DFT results

When the (010) surface of MgCdZn2O4 (Cm) (6.6 Å film) is calculated with PBE+D3(BJ), the electron affinity is 4.18 eV. We ran r2SCAN on a sheet of ZrTiSn2S8 and found that its mean nearest-neighbor separation is 2.501 Å, its out-of-plane distance between the outermost atoms is 2.946 Å, its a-axis lattice constant is 7.217 Å, its b is 12.69 Å, its average nearest-neighbor distance around Zr (CN = 6) is 2.574 Å and its average nearest-neighbor distance around Ti (CN = 6) is 2.472 Å. We ran r2SCAN on Nb2Y3La3O14 (Pm) (remark: doubtful) and found that its CBM effective mass is 1.51 m0. We ran PBE on a (11-20)-oriented surface of CdAs2O6 (P-31m) (film thickness 7.3 Å) and found that its electron affinity is 6.06 eV.